{"compound": "zinc-blende CdS", "space_group": "F-43m, cubic", "system": "Na_Cd", "method": "r2SCAN", "Na–S nearest-neighbour bond length for charge +1 [Å]": 2.55, "displacement of Na from the lattice site in charge state +1 [Å]": 0.69, "Na–S nearest-neighbour bond length for charge 0 [Å]": 2.60, "displacement of Na from the lattice site in charge state 0 [Å]": 0.04}
{"compound": "tungstenite (WS2)", "space_group": "P63/mmc, hexagonal", "system": "Na_W", "method": "HSE06", "remark": "this charge state isn't settled", "Na–S nearest-neighbour bond length for charge -4 [Å]": 2.53, "displacement of Na from the lattice site in charge state -4 [Å]": 0.01}